First-principles data

With transition-state theory on r2SCAN+rVV10, we obtain for the reaction Si-O + HF → Si-F + H-O of one molecule with one Si-O bond in organosilicate glass (SiCOH) with two methyl groups to three Si (modelled as Si27C18O45H54) (at one 1.64 Å bond picked for a low transition state, with the attacked Si bonded to 3 O and 1 C, and the leaving O to 2 Si at an angle of 127° to the bond) (remark: not checked against measurements; the glass is a bond-switching model; no tunnelling or back reaction) a log10 of the attempt frequency in s⁻¹ at 900 °C, including the zero-point energy factor of 12.3.
With transition-state theory on r2SCAN+rVV10, we obtain for the reaction Si-CH3 + H2 → Si-H + CH4 of one molecule with one Si-CH3 bond in organosilicate glass (SiCOH) with one methyl group to three Si (modelled as Si30C10O55H30) (at one 1.83 Å bond picked for a low product, with the attacked Si bonded to 3 O and 1 C, and the leaving C to 3 H and 1 Si at angles of 110°, 111° and 112° to the bond) (remark: not checked against measurements; the glass is a bond-switching model; other bonds change too; no tunnelling or back reaction) a log10 of the attempt frequency in s⁻¹ at 900 °C, including the zero-point energy factor of 11.5.